DFT results

r2SCAN+rVV10 run on β-Si3N4 (0001) surface without adsorbates, surface N atom (bonded to 2 Si, and to Si of the adsorbate; 0.1 Å below the adsorbate-free surface's top heavy atom; one of 2 alike) beside intact adsorbed Si2Cl6, coverage = 0.67/nm2 (remark: the surface is metastable, as it has a lower form; partly dissociated, with a bond stretched by over 18%; at best metastable, as a reacted form is lower) finished: smallest bonded N–Si distance = 1.69 Å, longest N-Si bond distance = 1.80 Å, N–Si bond length to the adsorbate = 1.94 Å